Simulation summary

Compound	Space group	System	Theory	Result
Cs2AuCl	Cmcm	-	r²SCAN	lowest zone-centre optic mode frequency (negative when imaginary) 15.90 cm-1
L12 CrNi₃	-	-	MEAM (force field)	lowest zone-centre optic mode frequency (negative when imaginary) 190.8 cm-1
BaGa₄Al₃	No. 123	-	PET-OMat-S (machine-learned potential)	lowest zone-centre optic mode frequency (negative when imaginary) 46.39 cm-1
HfZr3C2As2	P3m1	-	MACE-MPA-0 (machine-learned potential)	lowest zone-centre optic mode frequency (negative when imaginary) 70.88 cm-1
Cd4HgTe5	R3m	+4.5% shear strain between [11-20] and [0001]	r²SCAN	lowest zone-centre optic mode frequency (negative when imaginary) 17.05 cm-1
Mo2CoB2	Immm	+1% biaxial strain in the (001) plane	PET-OMAD-S (machine-learned potential)	lowest zone-centre optic mode frequency (negative when imaginary) 201.6 cm-1
Ni₃Ge	No. 194	uniaxial strain ε = -2.4% along [11̄00]	PET-OMat-S (machine-learned potential)	lowest zone-centre optic mode frequency (negative when imaginary) 51.44 cm-1
In₂B₃N₅	No. 119	-	r²SCAN	lowest zone-centre optic mode frequency (negative when imaginary) 41.33 cm-1
Cu2InGa	P4/mmm	on the lattice of Ir2InGa	GGA-PBEsol	lowest zone-centre optic mode frequency (negative when imaginary) 73.64 cm-1
Sr₂BiSb₂	No. 71	lattice fixed to that of Ba₂BiSb₂	MACE-MPA-0 (machine-learned potential)	lowest zone-centre optic mode frequency (negative when imaginary) 35.30 cm-1
AsSO3F	P21/m	-	GGA-PBEsol	lowest zone-centre optic mode frequency (negative when imaginary) -101.2 cm-1; average ε∞ 3.144; directionally averaged long-wavelength refractive index 1.773
ordered CuScSe₀.₅S₀.₅Te	No. 5	-	MACE-MPA-0+D3(BJ) (machine-learned potential)	lowest zone-centre optic mode frequency (negative when imaginary) 60.46 cm-1
Ta2PtPd	Cmmm	-	GGA-PBEsol	lowest zone-centre optic mode frequency (negative when imaginary) 64.75 cm-1; EPC constant λ 0.394; electron mean free path at 300 K 7.104 nm
MgCuZnCdSe4	I-4	at 2 GPa	r²SCAN	lowest zone-centre optic mode frequency (negative when imaginary) 57.46 cm-1
VTa₄TiC₆	No. 164	-	PET-OMAD-S (machine-learned potential)	lowest zone-centre optic mode frequency (negative when imaginary) 71.31 cm-1
TaPt	No. 51	uniaxial strain ε = +1% along [001]	MACE-MPA-0 (machine-learned potential)	lowest zone-centre optic mode frequency (negative when imaginary) 34.81 cm-1